Computed values

a free-standing (111) film of 3 cation layers cut from polar orthorhombic (Pca21) ZrO2, polar axis c, with 1 × (OH⁻ added on the positive face and H⁺ added on the negative face) per 46 Å² cell; HSE06 on r2SCAN+rVV10 geometries (remark: not checked against measurements; sensitive to the arrangement of H; the k-mesh can miss a band edge); χ (bulk CBM, P⁺ surface) 2.12 eV; electron affinity E_vac − E_C (bulk E_C, surface with negative bound polarization charge) 1.76 eV
M-phase (P21/c) HfO2 (100) film with 6 layers of metal ions and vacuum on both sides, 1 HCl adsorbed on each surface per 27 Å² cell; one-shot HSE06 on r2SCAN+rVV10 orbitals and geometries (remark: not checked against measurements; sensitive to the arrangement of H; the k-mesh can miss a band edge); bulk-referenced electron affinity (average of the two surfaces) 3.70 eV
unsupported 8-cation-layer Hf0.5Zr0.5O2 (112) slab cleaved from the tetragonal P42/nmc phase, 1 HF adsorbed on each side of the slab per 37 Å² cell, Hf and Zr on alternating planes, indexed to a 3.6 × 3.6 × 5.2 Å bulk cell; HSE06 on r2SCAN+rVV10 geometries (remark: not checked against measurements; it may have no barrier to the lower form; sensitive to the arrangement of H; only metastable; the k-mesh can miss a band edge); bulk-based electron affinity of the surface with the higher vacuum level 3.59 eV; electron affinity χ of the lower-E_vac face, referenced to the bulk conduction band minimum 3.48 eV
unsupported (100) thin film of I41/amd anatase TiO2 with a thickness of 8 metal-atom layers, (2×1) cell, 4 HF(ads)/72 Å² on each side; one-shot HSE06 on r2SCAN+rVV10 orbitals and geometries (remark: not checked against measurements; sensitive to the arrangement of H; one-shot gaps come out too wide in this compound; the k-mesh can miss a band edge); bulk-referenced electron affinity (average of the two surfaces) 4.67 eV
isolated AlN(11-20) slab of 10 cation planes built from the P6_3mc wurtzite phase, 3 HF adsorbed on each surface per 27 Å² cell; one-shot HSE06 on r2SCAN+rVV10 orbitals and geometries (remark: not checked against measurements; sensitive to the arrangement of H; the k-mesh can miss a band edge); bulk-referenced electron affinity (average of the two surfaces) 2.10 eV